Computed values

Within GGA-PBEsol, hexagonal AuInO₂ in P6₃/mmc, No. 194 (uniaxial strain ε = -1.2% along [112̄0]) is found to have a lattice constant c of 12.37 Å, a density of 9.785 g/cm³, a mean distance to the nearest neighbour of 2.071 Å, a shortest distance from O to its first shell of neighbours of 2.037 Å, a longest distance from O to its first shell of neighbours of 2.187 Å and a mean transverse strain of 0.333 %. Pb2ZrTiO6 in P4mm (-0.8% uniaxial strain along [100]) was studied in GGA-PBEsol, where its lattice constant c equals 4.287 Å, its density equals 7.983 g/cm³, its mean distance to the nearest neighbour equals 2.036 Å, its shortest distance from Ti to its first shell of neighbours equals 1.758 Å, its longest distance from Ti to its first shell of neighbours equals 1.959 Å and its mean transverse strain equals 0.305 %.